When Au5NiSb (P4/mmm, tetragonal) is calculated with DFT-PBEsol, the lowest Γ-point phonon frequency excluding acoustic modes (imaginary reported as negative) is 48.57 cm^-1.
We ran DFT-r2SCAN on ZrSc2Pt3Hg3 (Amm2, orthorhombic) and found that its mass per unit volume is 13.11 g/cm³, its average nearest-neighbor distance is 2.800 Å, its unit cell dimension a is 3.456 Å, its lattice constant b is 13.10 Å, its unit-cell parameter c is 7.656 Å and its mean distance d_avg of the 4 nearest atoms from the Hg site is 2.753 Å.
We ran DFT-PBEsol on MgCoAl4O8 (F-43m, cubic) (remark: without LO-TO splitting) and found that its highest phonon wavenumber at q = 0 (without LO–TO splitting) is 747 cm^-1.
When Ta2MoPd9 (P4/mmm, tetragonal) (+3.6% biaxial strain in the (001) plane) is calculated with EAM (force field), the total energy per atom referenced to zero strain is -5.115 meV/atom and the ⟨σ∥⟩ (tension positive) is -1.495 GPa.
We ran DFT-PBEsol on Pb2SnTiO6 (P4mm) and found that its formation enthalpy is -1.95 eV/atom.
When Ag3NbSe2Te2 (Fmm2, orthorhombic) is calculated with TM (remark: doubtful), the hole effective mass (harmonic mean over directions) is 0.551 m_e.
We ran rSCAN on SrPt2O6 (P-31m, trigonal) and found that its theoretical band gap Eg is 0.00 eV.
When Pd2MnGa (Fm-3m, cubic) (at 20 GPa) is calculated with DFT-PBEsol (remark: doubtful: the average over energy may be far from the value at the Fermi level itself, and can even change the other way), the N(E) within ~0.2 eV of EF is 0.466 states/eV per atom and the spin polarization P close to the Fermi level is -22.40 %.
When COS (R3m, rhombohedral) (at 0.5 GPa) is calculated with HSEsol, the theoretical band gap Eg is 5.99 eV.
We ran DFT-r2SCAN on Mg3WAu12 (P4/mmm, tetragonal) and found that its mass per unit volume is 15.69 g/cm³, its average nearest-neighbor distance is 2.879 Å, its unit cell dimension a is 4.163 Å, its unit-cell parameter c is 16.00 Å and its mean distance d_avg of the 12 nearest atoms from the Au site is 2.906 Å.
We ran DFT-r2SCAN on Ba4Mo2SO7 (C2/m) and found that its unit cell dimension a is 5.897 Å, its lattice constant b is 13.63 Å, its unit-cell parameter c is 5.883 Å, its mass per unit volume is 6.234 g/cm³, its average nearest-neighbor distance is 2.240 Å and its angle between the a and c axes of the conventional cell is 94.47 °.
We ran DFT-HSE06 on YFeIrSi2 (I-4m2, tetragonal) and found that its formation enthalpy is -0.78 eV/atom.